First-principles data

Task: estimate the DFT-PBEsol result for Ruddlesden-Popper Ba2ZrO4 [I4/mmm] (remark: without LO-TO splitting).
Answer: highest zone-center phonon frequency 531 cm-1

Q: What does DFT-PBE give for HfMoSe4 [#115] (remark: doubtful)?
A: The density of states within about 0.2 eV of the Fermi level is 0.242 states/eV per atom and the spin polarisation near the Fermi level is 54.30 %.